DFT results

crystal & system & functional & remark & result \\
\hline
non-crystalline SiO$_{2}$ carrying 4.1 OH per nm² of surface & C atom (in a molecule with no bond to the surface; bonded to 2 H and 2 C) of intact adsorbed (3-aminopropyl)triethoxysilane, surface coverage 0.69 nm⁻² & HSE06 ΔSCF on r2SCAN+rVV10 geometries & not checked against measurements; one small patch, and a learned potential made the glass; the surface is metastable, as it has a lower form & core-level C 1s binding-energy shift (relative to C bonded to 2 H and 2 C in gaseous APTES) 0.46 eV \\
clean Si-Co-Si trilayer-terminated CoSi$_{2}$(111) & C atom (bonded to 2 H, C and Al, and to Co of the surface) of intact adsorbed AlEt3, surface coverage 0.91 nm⁻² & r2SCAN ΔSCF on r2SCAN+rVV10 geometries & not checked against measurements; at best metastable, as a reacted form is lower & core-level C 1s binding-energy shift (relative to C bonded to 2 H, C and Al in gaseous AlEt3, after adding the adsorbate-free surface's work function) -0.15 eV; initial-state part of the C 1s shift (relative to C bonded to 2 H, C and Al in gaseous AlEt3, after adding the adsorbate-free surface's work function) 2.69 eV; final-state (screening) part of the C 1s shift (relative to C bonded to 2 H, C and Al in gaseous AlEt3, after adding the adsorbate-free surface's work function) -2.84 eV \\
monoclinic HfO$_{2}$($\bar{1}$11) hydroxylated to 2.3 bridged and 2.3 terminal OH groups/nm² & C atom (in C5H6HfO; bonded to H, 2 C and Hf; one of 5 alike) of the adsorbed product of the step (O)2Hf(C5H5)(NMe2)* + H2O → (O)2Hf(C5H5)(OH)* + HNMe2 (earlier: HfCp(NMe2)3 binds at O-H and loses NMe2 as HNMe2, then the grafted group loses NMe2 as HNMe2 to another O-H), surface coverage 0.76 nm⁻² & PBEsol ΔSCF on r2SCAN+rVV10 geometries & not checked against measurements; the product may have lower forms & C 1s binding energy shift relative to C bonded to H, 2 C and Hf in gas-phase HfCp(NMe2)3 -0.18 eV \\
clean Ru(0001) surface & C atom (in C2H5S; bonded to 3 H and C) of the adsorbed product of the step EtSH → SEt* + H* (EtSH dissociates at a bond to H), surface coverage 0.99 nm⁻² & PBEsol ΔSCF on r2SCAN+rVV10 geometries & not checked against measurements; the product may have lower forms & core-level C 1s binding-energy shift (relative to C bonded to 3 H and C in gaseous EtSH, after adding the adsorbate-free surface's work function) -0.85 eV \\
beta-Si$_{3}$N$_{4}$ (0001) (clean surface) & C atom (bonded to 3 H and N; one of 8 alike) of intact adsorbed Hf(NMe2)4, surface coverage 0.67 nm⁻² & HSE06 ΔSCF on r2SCAN+rVV10 geometries & not checked against measurements; the surface is metastable, as it has a lower form; partly dissociated, with a bond stretched by over 18% & C 1s binding energy shift relative to C bonded to 3 H and one N in gas-phase TDMAH 0.35 eV \\
clean Mo(110) surface & C atom (in C2H6In; bonded to 3 H and In, and to Mo of the surface) of the adsorbed product of the step InMe3 → InMe2* + Me*, surface coverage 0.89 nm⁻² & PBEsol ΔSCF on r2SCAN+rVV10 geometries & not checked against measurements; the product may have lower forms & C 1s CLS (ref.: C bonded to 3 H and In in InMe3 gas, WF of adsorbate-free surface added) -1.38 eV \\
bare W(110) & C atom (in CH3; bonded to 3 H, and to 3 W of the surface; one of 2 alike) of reacted HfCp2Me2 (split into C10H10Hf (on W) and 2 × CH3 (on W)), coverage 0.88 per nm² & r2SCAN ΔSCF on r2SCAN+rVV10 geometries & not checked against measurements; other products may be lower & core-level C 1s binding-energy shift (relative to C bonded to 3 H and Hf in gaseous HfCp2Me2, after adding the adsorbate-free surface's work function) 0.86 eV; initial-state part of the C 1s shift (relative to C bonded to 3 H and Hf in gaseous HfCp2Me2, after adding the adsorbate-free surface's work function) 3.78 eV; final-state (screening) part of the C 1s shift (relative to C bonded to 3 H and Hf in gaseous HfCp2Me2, after adding the adsorbate-free surface's work function) -2.92 eV \\
AlN(10-10), with one NH2 on each top Al and one H on each top N & C atom (in C6H18HfN3; bonded to 3 H and N; one of 6 alike) of the adsorbed product of the step N-H* + Hf(NMe2)4 → N-Hf(NMe2)3* + HNMe2, coverage 1.08 per nm² & r2SCAN ΔSCF on r2SCAN+rVV10 geometries & not checked against measurements; the product may have lower forms & C 1s binding energy shift relative to C bonded to 3 H and one N in gas-phase TDMAH -1.54 eV; carbon 1s chemical shift (initial-state part, relative to carbon bonded to 3 H and N in TDMAH vapour) -0.63 eV; C 1s final-state shift referenced to C bonded to 3 H and N in gaseous TDMAHf -0.91 eV \\